Calculated properties

In0.25Ga0.75As0.125Sb0.875/Al0.25Ga0.75Sb on GaSb(001) / HSE06 + spin-orbit coupling / CBM of Al₀.₂₅Ga₀.₇₅Sb relative to In₀.₂₅Ga₀.₇₅As₀.₁₂₅Sb₀.₈₇₅ 0.414 eV / VBM of In₀.₂₅Ga₀.₇₅As₀.₁₂₅Sb₀.₈₇₅ relative to Al₀.₂₅Ga₀.₇₅Sb 0.105 eV / calculated band gap of In₀.₂₅Ga₀.₇₅As₀.₁₂₅Sb₀.₈₇₅ 0.361 eV / calculated band gap of Al₀.₂₅Ga₀.₇₅Sb 0.880 eV
Na0.5Ag0.5TaO3/NaTaO3 on KTaO3(001) / a dielectric-dependent hybrid + spin-orbit coupling (remark: this method failed a lab check: barrier for electrons) / CBM of NaTaO₃ relative to Na₀.₅Ag₀.₅TaO₃ 0.0492 eV
Ga₀.₆₈₇₅In₀.₃₁₂₅As/Al₀.₇₅In₀.₂₅As heterostructure, (001) orientation, at the in-plane lattice constant of In₀.₂₅Ga₀.₇₅As / HSE06 + spin-orbit coupling / CBM of Al0.75In0.25As relative to Ga0.6875In0.3125As 0.704 eV / VBM of Ga0.6875In0.3125As relative to Al0.75In0.25As 0.419 eV / calculated band gap of Ga0.6875In0.3125As 0.809 eV / calculated band gap of Al0.75In0.25As 1.93 eV
MgTe₀.₉₃₇₅S₀.₀₆₂₅/Mg₀.₇₅Zn₀.₂₅Te heterostructure, (001) orientation, at the in-plane lattice constant of CdTe / HSE06 + spin-orbit coupling / CBM of Mg0.75Zn0.25Te relative to MgTe0.9375S0.0625 -0.102 eV / VBM of MgTe0.9375S0.0625 relative to Mg0.75Zn0.25Te -0.240 eV / calculated band gap of MgTe0.9375S0.0625 2.81 eV / calculated band gap of Mg0.75Zn0.25Te 2.47 eV
InAs/Ga₀.₂₅Al₀.₇₅Sb heterostructure, (001) orientation, at the in-plane lattice constant of GaSb / HSE06 + spin-orbit coupling / CBM of Ga0.25Al0.75Sb relative to InAs 1.39 eV / VBM of InAs relative to Ga0.25Al0.75Sb -0.300 eV / calculated band gap of InAs 0.263 eV / calculated band gap of Ga0.25Al0.75Sb 1.35 eV
In0.3125Ga0.6875As/In0.5Ga0.5As0.5P0.5 on In0.25Al0.75As(001) / HSE06 + spin-orbit coupling / CBM of In₀.₅Ga₀.₅As₀.₅P₀.₅ relative to In₀.₃₁₂₅Ga₀.₆₈₇₅As 0.228 eV / VBM of In₀.₃₁₂₅Ga₀.₆₈₇₅As relative to In₀.₅Ga₀.₅As₀.₅P₀.₅ 0.223 eV / calculated band gap of In₀.₃₁₂₅Ga₀.₆₈₇₅As 0.801 eV / calculated band gap of In₀.₅Ga₀.₅As₀.₅P₀.₅ 1.25 eV
β-Ga₁.₅Al₀.₅O₃/β-Al₁.₅In₀.₂₅Ga₀.₂₅O₃ heterostructure, (001) orientation, at the in-plane lattice constant of β-Ga₂O₃ / a dielectric-dependent hybrid + spin-orbit coupling / CBM of β-Al1.5In0.25Ga0.25O3 relative to β-Ga1.5Al0.5O3 0.520 eV / calculated band gap of β-Ga1.5Al0.5O3 5.39 eV / calculated band gap of β-Al₁.₅In₀.₂₅Ga₀.₂₅O₃ 6.21 eV
Ga₀.₁₈₇₅In₀.₈₁₂₅As/In₀.₁₂₅Al₀.₈₇₅As₀.₆₈₇₅Sb₀.₃₁₂₅ heterostructure, (001) orientation, at the in-plane lattice constant of InP / HSE06 + spin-orbit coupling / CBM of In0.125Al0.875As0.6875Sb0.3125 relative to Ga0.1875In0.8125As 0.993 eV / VBM of Ga0.1875In0.8125As relative to In0.125Al0.875As0.6875Sb0.3125 0.169 eV / calculated band gap of Ga0.1875In0.8125As 0.421 eV / calculated band gap of In₀.₁₂₅Al₀.₈₇₅As₀.₆₈₇₅Sb₀.₃₁₂₅ 1.58 eV
InAs0.875Sb0.125/In0.25Al0.75As0.5Sb0.5 on GaSb(001) / HSE06 + spin-orbit coupling / CBM of In₀.₂₅Al₀.₇₅As₀.₅Sb₀.₅ relative to InAs₀.₈₇₅Sb₀.₁₂₅ 1.15 eV / VBM of InAs₀.₈₇₅Sb₀.₁₂₅ relative to In₀.₂₅Al₀.₇₅As₀.₅Sb₀.₅ 0.0875 eV / calculated band gap of InAs₀.₈₇₅Sb₀.₁₂₅ 0.135 eV / calculated band gap of In₀.₂₅Al₀.₇₅As₀.₅Sb₀.₅ 1.38 eV
Ga₀.₆₈₇₅In₀.₃₁₂₅As/In₀.₁₂₅Al₀.₆₂₅Ga₀.₂₅As₀.₅Sb₀.₅ heterostructure, (001) orientation, at the in-plane lattice constant of In₀.₃₇₅Al₀.₆₂₅As / HSE06 + spin-orbit coupling / CBM of In0.125Al0.625Ga0.25As0.5Sb0.5 relative to Ga0.6875In0.3125As 0.878 eV / VBM of Ga0.6875In0.3125As relative to In0.125Al0.625Ga0.25As0.5Sb0.5 -0.173 eV / calculated band gap of Ga0.6875In0.3125As 0.719 eV / calculated band gap of In₀.₁₂₅Al₀.₆₂₅Ga₀.₂₅As₀.₅Sb₀.₅ 1.42 eV
Al₀.₉₃₇₅Ga₀.₀₆₂₅As₀.₈₇₅Sb₀.₁₂₅/Ga₀.₅In₀.₅P heterostructure, (001) orientation, at the in-plane lattice constant of GaAs / HSE06 + spin-orbit coupling / CBM of Ga0.5In0.5P relative to Al0.9375Ga0.0625As0.875Sb0.125 0.0756 eV / VBM of Al0.9375Ga0.0625As0.875Sb0.125 relative to Ga0.5In0.5P 0.241 eV / calculated band gap of Al₀.₉₃₇₅Ga₀.₀₆₂₅As₀.₈₇₅Sb₀.₁₂₅ 1.62 eV / calculated band gap of Ga0.5In0.5P 1.94 eV
InAs/AlAs heterostructure, (110) orientation, at the in-plane lattice constant of In₀.₄₈₂Al₀.₅₁₈As / HSE06 + spin-orbit coupling / CBM of AlAs relative to InAs 0.838 eV / VBM of InAs relative to AlAs 0.610 eV / calculated band gap of InAs 0.372 eV / calculated band gap of AlAs 1.82 eV
Ga₀.₅In₀.₅As/Al₀.₆₂₅In₀.₃₇₅As heterostructure, (001) orientation, at the in-plane lattice constant of InP / HSE06 + spin-orbit coupling / CBM of Al0.625In0.375As relative to Ga0.5In0.5As 0.667 eV / VBM of Ga0.5In0.5As relative to Al0.625In0.375As 0.292 eV / calculated band gap of Ga0.5In0.5As 0.652 eV / calculated band gap of Al0.625In0.375As 1.61 eV
Si₀.₃₁₂₅Ge₀.₅₆₂₅Sn₀.₁₂₅/Ge₀.₂₈₁₂₅Si₀.₇₁₈₇₅ heterostructure, (001) orientation, at the in-plane lattice constant of Si₀.₇₅Ge₀.₂₅ / HSE06 + spin-orbit coupling / CBM of Ge0.28125Si0.71875 relative to Si0.3125Ge0.5625Sn0.125 -0.103 eV / VBM of Si0.3125Ge0.5625Sn0.125 relative to Ge0.28125Si0.71875 0.684 eV / calculated band gap of Si₀.₃₁₂₅Ge₀.₅₆₂₅Sn₀.₁₂₅ 0.435 eV / calculated band gap of Ge0.28125Si0.71875 1.02 eV
Ge₀.₇₁₈₇₅Si₀.₂₈₁₂₅/Si heterostructure, (001) orientation, at the in-plane lattice constant of Si₀.₅Ge₀.₅ / HSE06 + spin-orbit coupling / CBM of Si relative to Ge0.71875Si0.28125 -0.572 eV / VBM of Ge0.71875Si0.28125 relative to Si 0.495 eV / calculated band gap of Ge0.71875Si0.28125 0.870 eV / calculated band gap of Si 0.793 eV
β-Al₀.₂₅In₀.₅Ga₁.₂₅O₃/β-In₀.₂₅Al₀.₇₅GaO₃ heterostructure, (−201) orientation, at the in-plane lattice constant of β-Al₀.₂₅In₀.₂₅Ga₁.₅O₃ / a dielectric-dependent hybrid + spin-orbit coupling / CBM of β-In0.25Al0.75GaO3 relative to β-Al0.25In0.5Ga1.25O3 0.478 eV / calculated band gap of β-Al₀.₂₅In₀.₅Ga₁.₂₅O₃ 4.65 eV / calculated band gap of β-In0.25Al0.75GaO3 5.39 eV